Computed values

Q: What does HSE06 on r2SCAN geometries give for an In atom (bonded to 6 O; 3.06 Å from the defect) at interstitial H (charge -1; as a hydroxyl; nearest metals Zn at 2.5 Å, In at 2.8 Å, In at 3.0 Å, In at 3.1 Å and Zn at 3.2 Å) in amorphous In-Ga-Zn oxide (In:Ga:Zn = 2:1:2) (remark: such values missed their lab check, which had only other elements; a learned potential made the glass; metals trap two of the electrons, and in HSE06 such forms are almost never as stable as charge +1)?
A: The ¹¹⁵In quadrupole coupling C_Q (eQV_zz/h) is 205 MHz.